First-principles data

* Cu2AsTe (space group P-6m2): MACE-MPA-0 (machine-learned potential) formation energy 0.03 eV per atom
* Ga3Al4P6As (space group #160): PET-MAD-S 1.6 (machine-learned potential) formation energy -0.63 eV per atom
* Cd2Zn2S3Se (space group #160): DFT-r2SCAN formation energy -0.85 eV per atom
* Ga4PSb3 (space group P-4m2): PET-OMat-S+D3(BJ) (machine-learned potential) formation energy -0.12 eV per atom
* ScIn2AlO6 (space group #12): r²SCAN+D3(BJ)-ATM formation energy -2.63 eV per atom
* Ag2ZnSiS2Se2 (space group Fmm2): PET-OMat-S (machine-learned potential) formation energy -0.41 eV per atom
* InPbTe (space group R-3m): DFT (LDA) formation energy -0.10 eV per atom
* TiTaAlN (space group #187): DFT-HSE06 formation energy -1.02 eV per atom
* CrAs2 (chromium diarsenide) (space group #194): MS2 formation energy 0.05 eV per atom
* AuSnSb (space group P3m1): DFT-PBEsol formation energy -0.11 eV per atom
* Ti3Nb3C4Si2 (space group #156): DFT-PBEsol formation energy -0.80 eV per atom
* YPd6Si (space group #123): DFT-PBEsol formation energy -0.66 eV per atom
* Ba2PdH4 (space group I4/mmm): MACE-MPA-0 (machine-learned potential) formation energy -0.56 eV per atom
* Cu4InAu3Sn4 (space group #121): DFT-PBEsol formation energy -0.03 eV per atom
* D019 MoIr3: PBEsol+SOC (remark: doubtful: it includes the strain energy of another functional's geometry) formation energy -0.35 eV per atom
* ZrAlSe (space group P4/nmm): DFT-HSE06 formation energy -0.98 eV per atom
* CuNiSn (space group #129): DFT-PBEsol formation energy -0.12 eV per atom
* NbMoN (space group Pmn21): DFT-PBEsol formation energy -0.72 eV per atom
* GeBiSe3 (space group #148): r²SCAN+rVV10 (remark: doubtful: it includes the strain energy of another functional's geometry) formation energy -0.38 eV per atom
* TaWV2S8 (space group P3m1): vdW-DF-cx (remark: doubtful: it includes the strain energy of another functional's geometry) formation energy -1.24 eV per atom
* Ta2V2GeSi (space group #99): optPBE-vdW formation energy -0.42 eV per atom
* SrInClBr2 (space group #11): MACE-MPA-0 (machine-learned potential) formation energy -1.79 eV per atom
* HfRu4Zn2Ge (space group #123): DFT-HSE06 formation energy -0.39 eV per atom
* Pb6SiO8 (space group #216): DFT-PBEsol formation energy -1.50 eV per atom